Computed values

| compound | space group | case | theory | remark | result |
|---|---|---|---|---|---|
| In on Se's site in free-standing monolayer 2H-MoSe2 | - | - | dielectric-dependent range-separated hybrid r2SCAN | - | most stable charge with Fermi level in mid gap 0.00 e; highest stable charge 1 e; lowest stable charge -1 e |
| a-Si4O5N2 | - | reaction Si-N + NH3 → Si-NH2 + H-N of one molecule with one Si-N bond, cleavage of one typical 1.76 Å bond between the attacked Si (bonded to 3 O, 1 N) and N (bonded to 3 Si, at 111° and 119° to the cleaved bond) | transition-state theory on r2SCAN+rVV10 | not checked against measurements; a learned potential made the glass; a higher saddle may lie on the way; no tunnelling or back reaction | log10 of the prefactor in s⁻¹ (including the zero-point term, 25 °C) 13.6; log10 of the rate constant in s⁻¹ (once the molecule is beside the bond, 400 °C) -6.6; log10 of the rate per bond in s⁻¹ (in equilibrium with the gas at 1 bar, 400 °C) -14.2; log10 of the prefactor in s⁻¹ (including the zero-point term, 400 °C) 12.7; log10 of the rate constant in s⁻¹ (once the molecule is beside the bond, 900 °C) 1.3; log10 of the rate per bond in s⁻¹ (in equilibrium with the gas at 1 bar, 900 °C) -6.0 |
| Mo | Im-3m, #229 | [1-10] step on the (110) surface, unreconstructed, monatomic step, from vicinal (9 9 -2), terrace width 14.1 Å | LDA on rescaled PBEsol geometries | such dipoles came out smaller than the few measured ones | step dipole moment per period (positive if it lowers the work function) 0.339 D |
| threefold-coordinated Ge atom with one dangling bond and three Ge neighbours, near the interface between GeO2 and Ge(001) | - | 1.5 Å into the Ge from interface 2, total charge 0, reaction: Ge• + HF → Ge-F + H | LC-ωPBE + transition-state theory with a kT/h prefactor | one path at one site in one model; the released atom ends up bonded, not free; more than one step, with one saddle converged; the reactants have a lower arrangement; not checked against measurements | log10 of the zero-point-corrected forward rate per second (at 125 °C) 0.6; log10 of the zero-point-corrected forward rate per second (at 400 °C) 5.9 |
| near-interface N_O after H addition in a stack of amorphous Al2O3 on (001)-oriented bixbyite In2O3 | - | located in bixbyite-type In2O3 at a distance of 0.1 Å from interface 1 | TASK | one site in one model; the passivant doesn't stay bonded at the defect; includes a wider rearrangement of the stack; the same calculation in HSE06 missed its lab check | transition level above valence band of bixbyite In2O3 (+4/0) 0.37 eV |
| monoclinic ZrO2, space group P21/c, doped with samarium (6.25% of cation sites) and containing 1.56% compensating oxygen vacancies | - | 0 GPa, Zr30Sm2O63 quasirandom supercell, single configuration | r²SCAN | not checked against measurements | shortest edge of the pseudocubic cell 5.198 Å; middle edge of the pseudocubic cell 5.234 Å; longest edge of the pseudocubic cell 5.368 Å |
| Ru2Si | Pnma, #62 | Si_i | PBEsol + dilute-defect thermodynamics | not checked against measurements; a host atom left its site as it relaxed; may depend on the cell's size | effective formation energy at low temperature (stoichiometric crystal) 3.27 eV |
| bilayer of α-In2Se3-type Ga2Se3 (fourfold side up) on α-In2Se3-type Ga2Se3 (fourfold side down) with its upper layer shifted 5/6 of the cell's long diagonal from AbBcA AbCcA stacking | - | sites lettered from the bottom, anions in capitals, AbBcA BcAaB is at 1/3 | r2SCAN+rVV10 | not checked against measurements | energy relative to AbBcA BcAaB stacking 49.31 meV per unit cell; interlayer spacing between the facing atomic planes 3.563 Å |
| gas-phase ion-pair formation e⁻ + SiCpH3 → SiH3⁺ + Cp⁻ + e⁻ | - | - | PBE0-D3(BJ)//ωB97X-D3(BJ) | not checked against measurements | thermochemical threshold energy at 0 K 9.35 eV |
| α-cristobalite SiO2(101) with 4.9 single Si-OH groups per nm² | - | reaction O-H* + W(NtBu)2(NMe2)2 → O-W(NtBu)2(NMe2)* + HNMe2 (first ligand exchange), surface cell area 1.63 nm² | rev-vdW-DF2//r2SCAN+rVV10 | r2SCAN+rVV10 missed its lab check on barriers | activation barrier (from the adsorbed state) 0.13 eV; transition-state energy (relative to the separated reactants) -0.94 eV; reverse barrier (from the adsorbed products) 0.56 eV; overall barrier (largest rise from any state to a later one, desorption included) 0.49 eV |
| the gas-phase dissociative electron attachment e⁻ + GaMe2(OiPr) → GaMe2⁻ + OiPr | - | - | PBE0-D3(BJ)//ωB97X-D3(BJ) | not checked against measurements | thermochemical threshold energy at 0 K 3.06 eV |
| gas-phase ligand exchange Pt(MeCp)(CH3)3 + SiH2Cl2 → PtH(MeCp)(CH3)2 + SiHCl2CH3 | - | - | PW6B95-D3(BJ)//ωB97X-D3(BJ) | not checked against measurements; part of the path wasn't followed, so the barrier may be higher | activation enthalpy at 298 K (from separated reactants, singlet path) 144.9 kJ/mol |
| amorphous mixed oxide of indium, gallium and zinc in the atomic proportions 1:1:2 | - | O atom (neighbours Ga at 1.82 Å (which has 4 O), Zn at 1.94 Å (4 O), In at 2.19 Å (5 O)), quench 3, defect-free, rearranged to lower energy, 1 eV broadening, energies calibrated to expt. ZnO peak | r2SCAN with half a core hole | such values missed their lab check; a learned potential made the glass | onset of the O K-edge absorption (where the cross-section reaches 0.25 Mb) 532.22 eV; centroid of the O K-edge absorption (over 528 to 548 eV) 538.52 eV; peak energy of the O K-edge absorption (1st of 3 peaks) 534.5 eV; peak energy of the O K-edge absorption (2nd of 3 peaks) 536.2 eV; peak energy of the O K-edge absorption (3rd of 3 peaks) 537.7 eV |
| clean GaN(0001)-(2×2) surface with Ga adatoms | - | reaction NH3(g) → NH2* + H* (dissociative adsorption; NH2 goes to the Ga rest atom and H to the Ga adatom) at an adatom and the nearest rest atom (bare Ga and bare Ga), surface cell area 1.05 nm² | HSE06-D3(BJ)//r2SCAN+rVV10 | not checked against measurements | adsorption energy before reaction (negative if bound) -1.86 eV; reaction energy (from the separated reactants to the product) -1.35 eV |
| unsupported (011) nanosheet comprising 8 cationic layers of orthorhombic Pca21-HfO2 | - | ε_biaxial = -3%, 1 OH⁻(ads) on P+ and 1 H⁺(ads) on P− per cell of area 35 Å², polar axis ∥ [001] | one-shot HSE06 on r2SCAN+rVV10 orbitals and geometries | not checked against measurements; it may have no barrier to the lower form; sensitive to the arrangement of H; only metastable; the k-mesh can miss a band edge | electron affinity (from the bulk band edge, polarization's positive face) 1.75 eV; electron affinity (from the bulk band edge, polarization's negative face) 1.07 eV |
| aqueous acid attack by H3O⁺ on cluster-modeled low-k organosilicate (Si(CH3)3-OSiH3) with hydrolytic Si-O bond rupture | - | 3 more waters included explicitly, 1 mol dm⁻³ etchant, proceeds directly with no adduct | DLPNO-CCSD(T)/CBS//B3LYP-D4 plus ωB97M-V/SMD solvation | this method missed its lab check; probably too high, as the hydronium must stay beside the bond | Gibbs energy of the reactant complex relative to the separated reactants (25 °C) 40.3 kJ/mol; Gibbs energy of the transition state relative to the separated reactants (Si-O forms, Si-O breaks and 2 H transfers, 25 °C) 99.5 kJ/mol; Gibbs energy of the product complex relative to the separated reactants (25 °C) 53.3 kJ/mol |
| the gas-phase dissociative ionization e⁻ + ClO3F → ClO2F⁺ (as loosely held pieces) + O + 2 e⁻ | - | - | CCSD(T)//ωB97X-D3(BJ) | not checked against measurements | thermochemical threshold energy at 0 K 14.45 eV |
| SiF3CH3* dissociation into SiF2CH3* and F* on the Si-terminated C49-TiSi2(021) surface (a < c < b) | - | - | harmonic transition-state theory on optB88-vdW//rev-vdW-DF2 | the same calculation in rev-vdW-DF2 missed its lab check on barriers; DFT didn't follow the whole path | log10 of the forward rate constant in s⁻¹ (200 °C) 4.8; log10 of the forward rate constant in s⁻¹ (300 °C) 6.0; log10 of the forward rate constant in s⁻¹ (400 °C) 6.8; log10 of the backward rate constant in s⁻¹ (300 °C, per site at unit coverages) 4.5; log10 of the reaction probability per collision from the gas (300 °C) -6.6 |
| breakdown of CH3C(C)CO already adsorbed on ruthenium (0001) into CH3CC* and CO* | - | - | rev-vdW-DF2 | this method missed its lab check | activation barrier from the adsorbed reactant 0.82 eV |
| cyclo[CH2CH2CH2CH2CH2] adsorbed on the Si-terminated (112) surface of tetragonal MoSi2 | - | - | RPBE//rev-vdW-DF2 | the same calculation in rev-vdW-DF2 missed its lab check | adsorption energy (negative if bound) 0.22 eV; formation energy (against CH4(g) and H2(g)) 4.32 eV |
| the gas-phase dissociation RuOCl4⁺ (rearranged) → RuOCl3⁺ + Cl | - | - | ωB97M-V//ωB97X-D3(BJ) | not checked against measurements | dissociation energy at 0 K 1.31 eV |
| free pair of neutral niobium and tin atoms | - | different orbitals for different spins, lowest state found | scalar-relativistic r2SCAN | - | expectation value of S² (1.4 Å apart) 3.79; expectation value of S² (1.5 Å apart) 3.79; expectation value of S² (1.6 Å apart) 3.79; expectation value of S² (1.8 Å apart) 3.79; expectation value of S² (2 Å apart) 3.83; expectation value of S² (2.2 Å apart) 3.97 |
| elementary step *NH + *O → *OH + *N on the Ni-terminated (100) surface of δ-phase Ni2Si (b < a < c setting) | - | - | rev-vdW-DF2 | this method missed its lab check | activation barrier from the separately adsorbed reactants 0.71 eV |
| amorphous In-Ga oxide (In:Ga = 1:1) | - | O atom (neighbours Ga at 1.83 Å (which has 4 O), Ga at 1.86 Å (4 O), Ga at 1.96 Å (5 O)), defect-free, quenched sample 3, 1 eV broadening, energy scale calibrated to ZnO's measured peak | r2SCAN with a full core hole | such values missed their lab check; a learned potential made the glass | onset of the O K-edge absorption (where the cross-section reaches 0.25 Mb) 533.11 eV; centroid of the O K-edge absorption (over 528 to 548 eV) 538.69 eV; peak energy of the O K-edge absorption (1st of 2 peaks) 535.5 eV; peak energy of the O K-edge absorption (2nd of 2 peaks) 543.2 eV |
| H3PO4-mediated water attack that cleaves the Si–O bond of Si(CH3)2(OH)-OSi(OH)3 (a molecular model of a low-κ organosilicate) in aqueous solution | - | 3 extra explicit H2O, [etchant] = 1 M, associative pathway | ωB97M-V/C-PCM//B3LYP-D4 | this method missed its lab check; in ωB97M-V/SMD it lies below a neighboring minimum, so is no barrier from that side | Gibbs energy of the first transition state relative to the separated reactants (Si-O forms and H transfer, 25 °C) 97.1 kJ/mol; Gibbs energy of the second transition state relative to the separated reactants (Si-O breaks and H transfer, 25 °C) 103.1 kJ/mol |
| gaseous BH2(NMe3) | - | name: dihydrido(trimethylamine)boron | ωB97X-D3(BJ) | - | zero-point energy 3.930 eV |
| InGaZnO4 (amorphous, quench rate = 3 K/ps) | - | O atom (neighbours Ga at 1.82 Å (which has 3 O), Ga at 1.85 Å (4 O), In at 2.35 Å (5 O); 2.39 Å from the defect) at an O vacancy holding one H (charge 0; as H on metal; the missing O was bonded to 2 In, 1 Ga and 1 Zn; nearest metals Zn at 1.9 Å, Ga at 1.9 Å, In at 2.0 Å, In at 2.4 Å and Zn at 3.2 Å) | LAK on r2SCAN geometries | not checked against measurements; a learned potential made the glass; it may ionize in a larger cell; this form is never the stable one in HSE06 | isotropic ¹⁷O hyperfine coupling -28.5 MHz; principal ¹⁷O hyperfine value (smallest in size) -18.4 MHz; principal ¹⁷O hyperfine value (middle in size) -18.6 MHz; principal ¹⁷O hyperfine value (largest in size) -48.4 MHz |
| gas-phase ion-pair formation e⁻ + MoMe(CO)3 → MoMe(CO)2⁻ + CO⁺ + e⁻ | - | - | CCSD(T)//ωB97X-D3(BJ) | not checked against measurements; a ground state's spin is unsure | thermochemical threshold energy at 0 K 13.87 eV |
| amorphous In-Ga-Zn oxide (In:Ga:Zn = 3:1:1) | - | O atom (bonded to 1 In and 3 Zn; 2.49 Å from the defect) at interstitial H (charge -1; as H on metal; nearest metals Zn at 1.7 Å, In at 1.9 Å, Zn at 2.3 Å, In at 2.7 Å and In at 3.3 Å) | r²SCAN | not checked against measurements; a learned potential made the glass; usually not the lowest form at this charge; includes a lasting rearrangement of the glass; without the cell's charged background, about 0.2 eV higher per unit of positive charge; with the core hole its sign may differ | initial-state O 1s binding-energy shift (relative to its element's mean in the defect-free film) 0.10 eV; initial-state O 1s binding-energy shift (relative to the same atom without the defect) -0.13 eV |
| amorphous In-Ga-Zn oxide (In:Ga:Zn = 2:1:1) | - | O atom (bonded to 3 Ga; 2.00 Å from the defect) at interstitial H (charge +1; as a hydroxyl; nearest metals In at 2.6 Å, Ga at 2.6 Å, In at 2.7 Å, Ga at 2.8 Å and In at 2.8 Å) | r²SCAN | such values missed their lab check; a learned potential made the glass; the sign means little, as η is near 1 | quadrupole coupling C_Q of ¹⁷O 4.04 MHz; field-gradient asymmetry η 0.97 |
| the reaction OC(O)C(O)CC(O)O* → OC(O)CC(O)CO* + O* on Cu(111) | - | - | optB88-vdW//rev-vdW-DF2 | the same calculation in rev-vdW-DF2 missed its lab check; a lower path, on which other bonds change too, may exist | activation barrier from the adsorbed reactant 1.27 eV |
| In-doped, O-deficient tetragonal ZrO2 (P42/nmc) with In on 12.5% of cation sites and compensating vacancies on 3.12% of O sites | - | 0 GPa, Zr28In4O62 quasirandom supercell, single configuration | r2SCAN+rVV10 | not checked against measurements | Hill bulk modulus 192 GPa; Hill shear modulus 69 GPa |